Calculated properties

According to r²SCAN, LiICl₂ (space group P6₃/mmc) has an a-axis length of 4.064 Å, a lattice parameter c of 15.31 Å, a density of 3.105 g/cc and a nearest-neighbor distance averaged over all atoms of 2.597 Å.
At the r²SCAN level, Al₄NSb₃ (space group I-42m) (uniaxial strain ε = +4.5% along [110]) shows an a-axis length of 5.877 Å, a lattice parameter c of 10.81 Å, a density of 4.336 g/cc, a nearest-neighbor distance averaged over all atoms of 2.229 Å, a shortest Al–X distance (X in the first shell) of 1.957 Å and a distance from Al to its farthest first-shell neighbor of 1.967 Å.
At the r²SCAN level, SnAuBa (space group P6₃/mmc) (+0.75% equibiaxial strain in (11-20)) shows an a-axis length of 4.732 Å, a lattice parameter c of 10.08 Å, a density of 7.761 g/cc, a nearest-neighbor distance averaged over all atoms of 3.043 Å, a shortest Ba–X distance (X in the first shell) of 3.692 Å and a distance from Ba to its farthest first-shell neighbor of 3.740 Å.
At the r²SCAN level, ZnCd₃S₄ (space group P-43m) shows an a-axis length of 5.756 Å, a density of 4.621 g/cc, a nearest-neighbor distance averaged over all atoms of 2.425 Å, a shortest Zn–X distance (X in the first shell) of 2.355 Å and a distance from Zn to its farthest first-shell neighbor of 2.355 Å.
At the r²SCAN level, Co4Zn (space group I4/m) shows an a-axis length of 5.624 Å, a lattice parameter c of 3.556 Å, a density of 8.889 g/cc, a nearest-neighbor distance averaged over all atoms of 2.473 Å, a shortest Zn–X distance (X in the first shell) of 2.519 Å and a distance from Zn to its farthest first-shell neighbor of 2.535 Å.
According to r2SCAN+D3(BJ), ScSb₂Se₂S₂Br (space group C2/m) (uniaxial strain ε = -1% along [010]) has an a-axis length of 12.61 Å, a unit-cell parameter b of 3.766 Å, a lattice parameter c of 9.468 Å, a density of 4.909 g/cc, a nearest-neighbor distance averaged over all atoms of 2.685 Å and a shortest Se–X distance (X in the first shell) of 2.670 Å.
At the r²SCAN level, PbN₃Cl (space group P2₁/m) (uniaxial strain ε = +1.6% along [001]) shows an a-axis length of 5.409 Å, a unit-cell parameter b of 4.210 Å, a lattice parameter c of 7.720 Å, a density of 5.474 g/cc, a nearest-neighbor distance averaged over all atoms of 1.844 Å and a shortest Cl–X distance (X in the first shell) of 2.959 Å.
According to HSE06, hafnon (hafnium silicate) has an a-axis length of 6.591 Å, a lattice parameter c of 5.959 Å, a density of 6.941 g/cc, a nearest-neighbor distance averaged over all atoms of 1.705 Å, a shortest Si–X distance (X in the first shell) of 1.622 Å and a distance from Si to its farthest first-shell neighbor of 1.622 Å. When HfSiO4 (I41/amd) is measured, a = 6.57, c = 5.96 Å (hafnon) and the density is 7 g/cm³ (hafnon, zircon type).
At the r²SCAN level, Sn₂Al₃CoY₃ (space group P-62m) shows an a-axis length of 7.205 Å, a lattice parameter c of 4.272 Å, a density of 5.568 g/cc and a nearest-neighbor distance averaged over all atoms of 2.745 Å.
According to r²SCAN, GePbSi₂C₃Sn (space group Cm) has an a-axis length of 6.905 Å, a unit-cell parameter b of 7.209 Å, a lattice parameter c of 6.126 Å, a density of 6.426 g/cc, a nearest-neighbor distance averaged over all atoms of 2.064 Å and an angle β between the conventional lattice vectors a and c of 123.7 degrees.
At the r²SCAN level, HgSn₂PbTe₄ (space group P2/m) shows an a-axis length of 7.781 Å, a unit-cell parameter b of 4.472 Å, a lattice parameter c of 7.815 Å, a density of 7.523 g/cc, a nearest-neighbor distance averaged over all atoms of 3.142 Å and an angle β between the conventional lattice vectors a and c of 110.3 degrees.
At the r²SCAN level, HgAcO₆I (space group P312) (-1.5% equibiaxial strain in (0001)) shows an a-axis length of 5.559 Å, a lattice parameter c of 5.220 Å, a density of 7.731 g/cc, a nearest-neighbor distance averaged over all atoms of 2.004 Å, a shortest Hg–X distance (X in the first shell) of 2.326 Å and a distance from Hg to its farthest first-shell neighbor of 2.326 Å.
According to r²SCAN, Mg₃CdTe₄ (space group Pmm2) has an a-axis length of 4.596 Å, a unit-cell parameter b of 9.177 Å, a lattice parameter c of 6.476 Å, a density of 4.230 g/cc and a nearest-neighbor distance averaged over all atoms of 2.803 Å.
At the HSE06 level, HgCd₃S₃Se (space group Pm) shows an a-axis length of 6.870 Å, a unit-cell parameter b of 4.218 Å, a lattice parameter c of 7.305 Å, a density of 5.594 g/cc, a nearest-neighbor distance averaged over all atoms of 2.565 Å and an angle β between the conventional lattice vectors a and c of 90.02 degrees.
According to r²SCAN, InScN₂ (space group R-3m) (5 GPa) has an a-axis length of 3.241 Å, a lattice parameter c of 15.55 Å, a density of 6.613 g/cc, a nearest-neighbor distance averaged over all atoms of 2.260 Å, a shortest In–X distance (X in the first shell) of 2.309 Å and a distance from In to its farthest first-shell neighbor of 2.309 Å.
According to r²SCAN, Mg2CuGaSe4 (space group I-42m) (+2.4% uniaxial strain along [110]) has an a-axis length of 5.851 Å, a lattice parameter c of 11.33 Å, a density of 4.264 g/cc, a nearest-neighbor distance averaged over all atoms of 2.468 Å, a shortest Mg–X distance (X in the first shell) of 2.559 Å and a distance from Mg to its farthest first-shell neighbor of 2.569 Å.
According to HSE06, Al₂BeTe₃Se (space group P1) has an a-axis length of 5.747 Å, a unit-cell parameter b of 5.760 Å, a lattice parameter c of 7.019 Å, a density of 4.565 g/cc, a nearest-neighbor distance averaged over all atoms of 2.402 Å and an average distance from Al to its 4 nearest neighbors of 2.575 Å.
At the PBEsol level, Y₂O₂Te (yttrium oxytelluride) (space group I4/mmm) (5 GPa) shows an a-axis length of 3.836 Å, a lattice parameter c of 12.00 Å, a density of 6.346 g/cc, a nearest-neighbor distance averaged over all atoms of 2.426 Å, a shortest O–X distance (X in the first shell) of 2.202 Å and a distance from O to its farthest first-shell neighbor of 2.202 Å.
At the r²SCAN level, In₂AlCo₄Ge (space group Pmmm) shows an a-axis length of 3.002 Å, a unit-cell parameter b of 4.223 Å, a lattice parameter c of 8.464 Å, a density of 8.742 g/cc, a nearest-neighbor distance averaged over all atoms of 2.538 Å and a shortest Co–X distance (X in the first shell) of 2.480 Å.
According to r²SCAN, Al (space group P-62m) has an a-axis length of 7.731 Å, a lattice parameter c of 2.832 Å, a density of 2.751 g/cc and a nearest-neighbor distance averaged over all atoms of 2.752 Å. Experiment gives Al (phase not stated) a density of 2.7 g/cm³ (293 K, cubic).
According to PBEsol, BiZn₃I₃ (space group Pm) has an a-axis length of 7.231 Å, a unit-cell parameter b of 4.440 Å, a lattice parameter c of 7.546 Å, a density of 5.386 g/cc, a nearest-neighbor distance averaged over all atoms of 2.648 Å and an angle β between the conventional lattice vectors a and c of 90.98 degrees.
According to r²SCAN, CdBeSeTe (space group Pmm2) (uniaxial strain ε = +0.5% along [001]) has an a-axis length of 4.047 Å, a unit-cell parameter b of 4.133 Å, a lattice parameter c of 6.096 Å, a density of 5.341 g/cc, a nearest-neighbor distance averaged over all atoms of 2.448 Å and a shortest Te–X distance (X in the first shell) of 2.468 Å.
According to PBEsol, In₃TeSeS (space group P3m1) has an a-axis length of 4.151 Å, a lattice parameter c of 10.10 Å, a density of 6.427 g/cc and a nearest-neighbor distance averaged over all atoms of 2.877 Å.
According to r²SCAN, HfZrCN (space group Pmma) has an a-axis length of 5.458 Å, a unit-cell parameter b of 3.230 Å, a lattice parameter c of 5.573 Å, a density of 9.995 g/cc and a nearest-neighbor distance averaged over all atoms of 2.304 Å.